DFT results

Q: What does HISS give for O-vacancy defect near the interface of an amorphous Al2O3 film on amorphous SiO2 (a-Al2O3 side of interface 2, d = 0.5 Å) (remark: one site in one model; includes a wider rearrangement of the stack; a lower structure may be missing; the same calculation in HSE06 missed its lab check)?
A: The (+2/0) charge transition level above the a-Al2O3 VBM is 4.11 eV.